Calculated properties

According to CCSD(T)//ωB97X-D3(BJ), the gas-phase dissociative electron attachment e⁻ + InMe(OSiMe3) → InMe⁻ + OSiMe3 (remark: not checked against measurements) has an E$_{th}$ (thermochemical, 0 K) of 2.59 eV.

At the CCSD(T)//ωB97X-D3(BJ) level, the gas-phase ion-pair formation e⁻ + Ru(allyl)Cl(CO) → Ru(allyl)(CO)⁺ + Cl⁻ + e⁻ (remark: not checked against measurements; some of this molecule's thresholds have a large triples correction) shows an E$_{th}$ (thermochemical, 0 K) of 7.51 eV.

At the r2SCAN-D4//ωB97X-D3(BJ) level, the gas-phase dissociative ionization e⁻ + NiF(iPr-amd) → Ni(iPr-amd)⁺ + F + 2 e⁻ (iPr-amd: N,N'-diisopropylacetamidinato) (remark: not checked against measurements) shows an E$_{th}$ (thermochemical, 0 K) of 11.23 eV.

At the ωB97M-V//ωB97X-D3(BJ) level, the gas-phase ion-pair formation e⁻ + Co(CO)2(NO)(NCMe) → Co(CO)(NO)(NCMe)⁻ (rearranged) + CO⁺ + e⁻ (NCMe: acetonitrile) (remark: not checked against measurements; the double hybrid and the other functionals disagree; spin-contaminated) shows an E$_{th}$ (thermochemical, 0 K) of 14.28 eV.

According to ωB97M-V//ωB97X-D3(BJ), the gas-phase dissociative ionization e⁻ + CrCp(NH2) → CrCp + NH2⁺ + 2 e⁻ (remark: not checked against measurements) has an E$_{th}$ (thermochemical, 0 K) of 14.80 eV.

According to ωB97M-V//ωB97X-D3(BJ), the gas-phase dissociative ionization e⁻ + SbH2(NEt2) → SbH(NEt2) + H⁺ + 2 e⁻ (remark: not checked against measurements) has an E$_{th}$ (thermochemical, 0 K) of 16.07 eV.

At the ωB97M-V//ωB97X-D3(BJ) level, the gas-phase dissociative electron attachment e⁻ + Y(NEtMe)2(OH) → Y(NEtMe)2⁻ + OH (remark: not checked against measurements) shows an E$_{th}$ (thermochemical, 0 K) of 4.75 eV.

At the ωB97M-V//ωB97X-D3(BJ) level, the gas-phase dissociative ionization e⁻ + WHEt5 → WEt5⁺ + H + 2 e⁻ (remark: not checked against measurements) shows an E$_{th}$ (thermochemical, 0 K) of 8.23 eV.